Computed values

amorphous SiO2 surface with OSiMe3 and OH densities of 2.1 and 2.1 nm⁻², respectively, C atom (in C11H20O2; bonded to H and 2 C) of reacted 2,2,6,6-tetramethyl-3,5-heptanedione (enol) (turned into C12H23O2 (with CH3 from the slab, on Si)), 0.69 nm⁻² coverage by r2SCAN ΔSCF on r2SCAN+rVV10 geometries (remark: not checked against measurements; one small patch, and a learned potential made the glass; the surface is metastable, as it has a lower form; other products may be lower) → core-level C 1s binding-energy shift (relative to C bonded to H and 2 C in gaseous Hthd) -1.32 eV, initial-state part of the C 1s shift (relative to C bonded to H and 2 C in gaseous Hthd) -0.57 eV, final-state (screening) part of the C 1s shift (relative to C bonded to H and 2 C in gaseous Hthd) -0.75 eV
amorphous Al2O3 with 7.2 OH per nm², C atom (bonded to 2 H and 2 C; one of 2 alike) of intact adsorbed BuOH, coverage 0.90 per nm² by r2SCAN ΔSCF on r2SCAN+rVV10 geometries (remark: not checked against measurements; one small patch, and a learned potential made the glass; the surface is metastable, as it has a lower form) → core-level C 1s binding-energy shift (relative to C bonded to 2 H and 2 C in gaseous BuOH, a mean over 2 such atoms) -0.07 eV, initial-state part of the C 1s shift (relative to C bonded to 2 H and 2 C in gaseous BuOH, a mean over 2 such atoms) 0.81 eV, final-state (screening) part of the C 1s shift (relative to C bonded to 2 H and 2 C in gaseous BuOH, a mean over 2 such atoms) -0.88 eV
fluorinated monoclinic HfO2(-111), with 18.3 F per nm², C atom (bonded to 3 H and Si; one of 3 alike) of intact adsorbed SiHMe3, coverage 0.76 per nm² by HSE06 ΔSCF on r2SCAN+rVV10 geometries (remark: not checked against measurements; the surface is metastable, as it has a lower form; a bond of the surface opens) → core-level C 1s binding-energy shift (relative to C bonded to 3 H and Si in gaseous SiHMe3) -0.09 eV
Si3N4 (amorphous, 4.3 NH2 + 4.3 NH per nm²), C atom (in C5HF6O2, which has no bond to the surface; bonded to O and 2 C; one of 2 alike) of reacted hexafluoroacetylacetone (enol) (split into C5HF6O2 (with no bond to the surface) and H (on N)), 0.86 nm⁻² coverage by HSE06 ΔSCF on r2SCAN+rVV10 geometries (remark: not checked against measurements; one small patch, and a learned potential made the glass; the surface is metastable, as it has a lower form; other products may be lower; less sure, as electrons probably drifted into a level that the hole pulls down) → core-level C 1s binding-energy shift (relative to C bonded to O and 2 C in gaseous Hhfac, a mean over 2 such atoms) -3.21 eV
pristine anatase TiO2(101), C atom (bonded to O and 2 C) of intact adsorbed hexafluoroacetylacetone (enol), 0.86 nm⁻² coverage by HSE06 ΔSCF on r2SCAN+rVV10 geometries (remark: not checked against measurements; at best metastable, as a reacted form is lower) → change in carbon 1s binding energy from that of carbon bonded to O and 2 C in gaseous hexafluoroacetylacetone at heavy-atom distances of 1.23, 1.43 and 1.54 Å -2.61 eV
fully CH3-functionalized Si(111), one CH3 per top-layer atom, C atom (in CF2; bonded to 2 F, and to C and Si of the surface) of reacted CF2 (turned into C2H3F2 (with CH3 from the slab, on Si)), 0.87 nm⁻² coverage by HSE06 ΔSCF on r2SCAN+rVV10 geometries (remark: not checked against measurements; other products may be lower) → ΔBE(C 1s) vs. gas-phase CF2 (reference C bonded to 2 F) -5.91 eV
SiO2/4H-SiC structure (polar faces) after nitridation, C atom (bonded to 1 H at 1.09 Å and 3 Si at 1.98 to 2.02 Å; 4.5 Å from the defect's centre; 0.5 Å into the amorphous SiO2 from the interface at the Si face (0001) of 4H-SiC) at an O vacancy with added 2 H (charge 0; 1.3 Å into the amorphous SiO2 from the interface at the Si face (0001) of 4H-SiC) in a stack by r2SCAN ΔSCF on HSE06 geometries (remark: atoms' shifts narrowly missed their lab check; one small model of the interface; includes this model's interface dipole) → E_B(C 1s) − ⟨E_B⟩(C 1s inside defect-free 4H-SiC) 0.49 eV
bare Ru(0001), C atom (bonded to H and 2 C, and to Ru of the surface; one of 4 alike) of intact adsorbed benzotriazole, coverage 0.99 per nm² by RPBE ΔSCF on r2SCAN+rVV10 geometries (remark: not checked against measurements) → core-level C 1s binding-energy shift (relative to C bonded to H and 2 C in gaseous benzotriazole, a mean over 4 such atoms, after adding the adsorbate-free surface's work function) -1.32 eV
clean (110) surface of tungsten, C atom (bonded to 3 H and Si; one of 3 alike) of intact adsorbed SiMe3(OMe), 0.88 nm⁻² coverage by RPBE ΔSCF on r2SCAN+rVV10 geometries (remark: not checked against measurements; the hole is probably overscreened in this small cell; a charge-transfer final state, so the main line may lie higher) → core-level C 1s binding-energy shift (relative to C bonded to 3 H and Si in gaseous SiMe3(OMe), after adding the adsorbate-free surface's work function) 0.16 eV